Within r2SCAN on r2SCAN+rVV10 geometries, a surface Ru atom (bonded to 9 Ru, and to Hf of the adsorbate; level with the adsorbate-free surface's top heavy atom) beside the adsorbed product of the step HfCl4 → HfCl3* + Cl* on adsorbate-free Ru(0001) (adsorbed at a surface density of 0.99 × 10¹⁴ per cm²) (remark: the product may have lower forms) is found to have a Bader effective charge of ruthenium in the ground state of -0.42 e and a QTAIM charge of Ru in the presence of the core hole, including the hole's charge of -0.66 e.